Computed values

Calculations on In₂GaSb₂As (P3m1) with DFT-PBEsol (remark: without LO-TO splitting) yield a top optical phonon of 236 cm-1.
With PET-OMAD-S+D3(BJ) (machine-learned potential), we obtain for Ga2SSe2 (Cc) (remark: without LO-TO splitting) a top optical phonon of 383 cm-1.
With PET-OMAD-S (machine-learned potential), we obtain for chalcopyrite CuBS₂ (remark: without LO-TO splitting) a top optical phonon of 651 cm-1.
With HSEsol, we obtain for Y₂Rh₂Cu (Immm) (remark: without LO-TO splitting) a top optical phonon of 228 cm-1.
Calculations on hexagonal close-packed Ar (at 2 GPa) with PBEsol+D3(BJ) (remark: without LO-TO splitting) yield a top optical phonon of 133 cm-1.
With PET-OMat-S (machine-learned potential), we obtain for HfGeS₂ (R-3m) (on the lattice of HfSnS2) (remark: without LO-TO splitting) a top optical phonon of 328 cm-1.
Calculations on Zn₄VPN₆ (Cm) with DFT-PBEsol (remark: without LO-TO splitting) yield a top optical phonon of 911 cm-1.
With PET-OMat-S (machine-learned potential), we obtain for Be2SnSiAs4 (I-4) (-0.8% biaxial strain in the (110) plane) (remark: without LO-TO splitting) a top optical phonon of 558 cm-1.
Calculations on BeCdSn2SbAs3 (Cm) (-3.6% biaxial strain in the (001) plane) with SevenNet-0 (machine-learned potential) (remark: without LO-TO splitting) yield a top optical phonon of 435 cm-1.
Calculations on Ba2P (Fm-3m) with HISS+SOC (remark: without LO-TO splitting) yield a top optical phonon of 189 cm-1.
Calculations on HgZn₄Te₄S (I-4) with Stillinger-Weber (force field) (remark: without LO-TO splitting) yield a top optical phonon of 409 cm-1.
Calculations on BaMgHfSe₄ (P4/nbm) with PET-OMAD-S+D3(BJ) (machine-learned potential) (remark: without LO-TO splitting) yield a top optical phonon of 337 cm-1.